DFT results

When the reaction O-H* + MoCl5 → O-MoCl4* + HCl at a full inhibitor layer of ethanol (bound by EtOH + OH* → C2H5O* + H2O; 3.4 per nm²), less one molecule per cell, on OH-terminated amorphous SiO2 (4.1 OH nm⁻²) (1.45 nm² supercell) is calculated with r²SCAN+rVV10 (remark: not checked against measurements; one patch of a glass that a learned potential made; the slab has a lower form), the reaction energy to the fully separated products, referenced to the separated reactants is -0.56 eV.
When the elementary step cyclo[CCH2CH2CCHCH2CH2CH]* + O* -> cyclo[CCCH2CH2CCHCH2CH2]* + OH* on the Ir(211) surface is calculated with rev-vdW-DF2 (remark: not checked against measurements), the reaction energy at infinite separation of the adsorbed species is -0.59 eV.
When the reaction CH3NC(CH3)NCH* + O* → CH3NC(CH3)NC* + OH* on Ru(10-15) is calculated with RPBE//rev-vdW-DF2 (remark: not checked against measurements), the reaction energy at infinite separation of the adsorbed species is -0.31 eV.
We ran rev-vdW-DF2 on the reaction C2* → 2 C* on Mo(110) precovered with 10.7 O per nm² (1.12 nm² cell) (remark: not checked against measurements; the layer rearranges into a higher form than its reference, and a lower one may exist; the layer has a lower arrangement that the search missed) and found that its reaction energy at infinite separation of the adsorbed species is -1.60 eV.
When WO2Br2(ads) → WO2Br(ads) + Br(ads) on the W(110) surface is calculated with r²SCAN+rVV10//rev-vdW-DF2 (remark: this method puts whole depositions too far uphill; a bond is so stretched that an adsorbate may be little more than its pieces), the reaction energy at infinite separation of the adsorbed species is -0.32 eV.
When the etch step HBr(g) → Br (on 2 Zn) + H (on 1 O) (HBr splitting its H-Br bond, starting over Ga and O) on bare a-InGaZnO4 (1.16 nm² surface cell) is calculated with ωB97M-V//r²SCAN+rVV10 (remark: not checked against measurements; one patch of a glass that a learned potential made), the reaction energy relative to the separated reactants is -2.86 eV.
We ran r²SCAN+rVV10//rev-vdW-DF2 on the reaction CH2CHCHCH2* + O* → CH2CHCHCH* + OH* on Rh(111) (remark: not checked against measurements; the slab's lower magnetic state isn't used) and found that its reaction energy at infinite separation of the adsorbed species is 0.15 eV.